MgZr2Rh (space group P4mm) / DFT (PBEsol) / formation energy per atom: -0.39 eV/atom